gaseous NiS, name: nickel monosulfide / binary-encounter-Bethe (BEB) theory on Hartree-Fock orbitals with an ωB97M-V threshold (remark: not checked against measurements) / total electron-impact ionization cross section Q_ion(10 eV): 0.301 Å² / total electron-impact ionization cross section Q_ion(12 eV): 1.04 Å² / total electron-impact ionization cross section Q_ion(15 eV): 2.15 Å²
amorphous 1:3:2 indium-gallium-zinc oxide, O atom (of a hydroxyl; neighbours Ga at 1.88 Å (which has 4 O), In at 2.14 Å (5 O); H at 1.007 Å; 1.01 Å from the defect) at interstitial H (charge +1; as a hydroxyl; nearest metals Ga at 2.4 Å, In at 2.7 Å, In at 2.7 Å, Ga at 3.0 Å and Zn at 3.3 Å), broadening width 1 eV, energies corrected to reproduce the experimental peak in ZnO / LAK with a full core hole on r²SCAN geometries (remark: such values missed their lab check; a learned potential made the glass) / O K-edge XANES onset energy at σ = 0.25 Mb: 533.48 eV / spectral centroid Ec of the oxygen K-edge absorption in the range 528 to 548 eV: 539.73 eV / oxygen K-edge absorption peak energy (1st of 3 peaks): 534.5 eV / hν at the 2nd of 3 O K-edge absorption maxima: 537.6 eV / energy of the 3rd of 3 absorption maxima at the oxygen K edge: 539.6 eV
amorphous indium zinc oxide with an atomic In:Zn ratio of 1:3, O atom (bonded to 3 In and 1 Zn at 2.03 to 2.27 Å), quenched structure 5, no defects / r²SCAN with semicore states (remark: such values missed their lab check; a learned potential made the glass) / ¹⁷O QCC (C_Q): 1.63 MHz
clean (010) face of beta-Ga₂O₃, etch step *OH + *OH → *O + H2O(g) (H2O forming from OH and a neighbouring OH; once the site has reacted with 2 HF), simulation box with 1.37 nm² in-plane area / r²SCAN+rVV10 (remark: the saddle covers only a later part of the step; the surface is metastable, as it has a lower form) / O-H distance at the transition state (a bond that the reaction forms): 1.10 Å / oxygen–hydrogen separation in the transition state for the bond that breaks: 1.47 Å / O-Ga bond length at the saddle point, shorter of two broken bonds: 1.99 Å / O-Ga bond length at the saddle point, longer of two broken bonds: 2.90 Å / lower limit of the transition-state imaginary vibrational frequency: 223 cm^-1
amorphous Ga-Zn oxide (Ga:Zn = 2:1), Ga atom (bonded to 5 O; to 4 O without the defect; 2.43 Å from the defect) at interstitial H (charge +1; as a hydroxyl; nearest metals Ga at 2.4 Å, Zn at 2.5 Å, Zn at 2.6 Å, Ga at 2.7 Å and Ga at 3.0 Å) / LAK on r²SCAN geometries (remark: such values missed their lab check; a learned potential made the glass; includes a lasting rearrangement of the glass) / ⁷¹Ga quadrupolar coupling constant C_Q: 25.8 MHz
a-Zr₂Al₂O₇, reaction Zr-O + H2 → Zr-H + H-O of one molecule with one Zr-O bond, reaction product at a typical 2.21 Å bond, attacked Zr 7-fold coordinated by O, leaving O bound to 2 Al and 1 Zr at 97° and 139° to the bond / r²SCAN+rVV10 (remark: a learned potential made the glass; other bonds change too; the attacked bond doesn't fully break) / partial charge of the attacked zirconium from Bader analysis: 2.60 e / Bader effective charge of the departing O atom: -1.48 e / Bader charge of the molecule's attacking hydrogen: -0.59 e / AIM charge on the hydrogen atom being transferred: 0.62 e
rock-salt MgO with 1 B for Mg and 1 N for O in 16 formula units, lowest arrangement found, stress-free, space group Cm, pseudocubic axes a ≤ b ≤ c, single domain at 0 K and fixed strain / PBEsol (remark: the same calculation in r2SCAN+rVV10 missed its lab check; r2SCAN+rVV10 misses the rise in permittivity seen in real (Be,Mg)O films) / smallest principal component of the static permittivity tensor: 10.0 / principal static dielectric constant ε2 (ε1 ≤ ε2 ≤ ε3): 10.5 / largest principal component of the total (electronic + ionic) static dielectric tensor: 11.0
layered hexagonal (held flat) AlN with Zn on 16.7% of the cation sites and Si on 16.7% of the cation sites, clamped to the wurtzite phase's (0001) plane at +1% biaxial strain, one quasi-random Al32Zn8Si8N48 cell / HSE06 on r²SCAN+rVV10 geometries (remark: this method missed its lab check) / computed bandgap energy (counting any defect levels): 3.87 eV
rhombohedral dibismuth tritelluride (No. 166), interstitial Ag atom / DD-RSH-CAM + a hydrogenic model with r²SCAN's band mass (remark: a lower state may be missing; spin-orbit coupling matters here, and is left out; less sure for a partly filled d or f shell; this method missed its lab check) / transition level ε(0/+) measured from the VBM: 0.70 eV / transition level ε(0/+) measured down from the CBM: 0.00 eV
Σ5 (310)[001] symmetric tilt grain boundary of Cu3Au-type Al₃Sc with substitutional Ru on Al sites, 1.89 solutes per nm² of boundary / r²SCAN + Landauer transport (remark: this method missed its lab check on pure metals' clean boundaries; may not be converged) / ΔRA relative to the clean boundary: -0.12 fΩ m² / specific resistance: 1.68 fΩ m² / electron reflection coefficient R (mean): 49.2 % / ballistic Landauer conductance per unit area: 0.2937 ×10¹⁵ S/m²
gaseous MoCl5(OSiMe3)⁺, doublet, cation of: pentachloro(trimethylsiloxo)molybdenum / ωB97X-D3(BJ) (remark: the ion is at best metastable) / maximum Hirshfeld spin population on a single Cl atom: 0.55 / trimethylsiloxo-ligand Hirshfeld spin population: 0.00
NH₂/NH-terminated β-Si₃N₄(0001) (6.0 NH₂/nm², 6.0 NH/nm²), etch step (*N)2(*NH)Si(OH) + HCl(g) → (*N)2(*NH)SiCl + H2O(g) (HCl replacing OH), simulation box with 1.50 nm² in-plane area / transition-state theory on HSE06-D3(BJ)//r²SCAN+rVV10 with a ωB97M-V cluster correction (remark: r2SCAN+rVV10 missed its lab check on barriers; a higher saddle may lie on the way; a proton is already shared or passed in the adsorbed state) / log10 k (k in s⁻¹, reaction from the adsorbed state, 25 °C): -27.1 / log10 k (k in s⁻¹, reaction from the adsorbed state, 250 °C): -9.7 / log10 k (k in s⁻¹, reaction from the adsorbed state, 600 °C): -0.4
dissociation of Si₂Cl₆* into SiCl₂SiCl₃* and Cl* on the Si-terminated C54 TiSi₂(111) surface precovered with 5.1 I atoms/nm², slab area 1.36 × 10⁻¹⁴ cm² per cell / r²SCAN+rVV10//rev-vdW-DF2 (remark: the same calculation in rev-vdW-DF2 missed its lab check on clean surfaces' barriers; the layer rearranges into a higher form than its reference, and a lower one may exist; only an estimate, as no saddle converged; it binds differently on the clean surface) / ΔΔE_TS (covered − clean, each vs. gas phase): 1.99 eV
SiH₂I₂* scission to SiHI₂* + H* on Si-terminated PtSi (011) (axis convention b < a < c) precovered by 5.1 F nm⁻², slab area 1.58 × 10⁻¹⁴ cm² per cell / RPBE//rev-vdW-DF2 (remark: not checked against measurements; it may split as it lands) / reaction energy relative to isolated adsorbed species, without coadsorbate interactions: 0.58 eV
gaseous C2F5COF, name: pentafluoropropionyl fluoride / binary-encounter-Bethe (BEB) theory on G0W0 levels//ωB97X-D3(BJ) (remark: not checked against measurements) / total electron-impact ionization cross section Q_ion(15 eV): 0.0921 Å² / total electron-impact ionization cross section Q_ion(20 eV): 1.21 Å² / total electron-impact ionization cross section Q_ion(30 eV): 4.79 Å² / total electron-impact ionization cross section Q_ion(50 eV): 9.18 Å² / total electron-impact ionization cross section Q_ion(70 eV): 11.2 Å² / total electron-impact ionization cross section Q_ion(100 eV): 12.2 Å²
O vacancy with added F near the interface of HfO₂/SiO₂ on Si(001), located 0.1 Å into the amorphous SiO₂ film from interface 1, the upper (001) silicon surface / TASK (remark: one site in one model; the same calculation in HSE06 missed its lab check) / +1/-1 CTL with respect to the VBM of Si: 0.62 eV